r²SCAN predicts that MgCoNi in Amm2 has an E_AFM − E_FM at the same geometry of 23.2 meV per magnetic atom, a Δ(E_↑↓ − E_↑↑) per 1% increase in cell volume of 0.32 meV per magnetic atom, a ratio of local moment magnitudes in the ferromagnetic state to those in the antiferromagnetic state of 1.09 and an excess volume ΔV/V of the FM configuration over the antiparallel configuration of 0.10 %.
r²SCAN gives Rb2CrSe3 in Cmcm an E_AFM − E_FM at the same geometry of 17.0 meV per magnetic atom, a Δ(E_↑↓ − E_↑↑) per 1% increase in cell volume of -0.31 meV per magnetic atom, a ratio of local moment magnitudes in the ferromagnetic state to those in the antiferromagnetic state of 1.00 and an excess volume ΔV/V of the FM configuration over the antiparallel configuration of -0.12 %.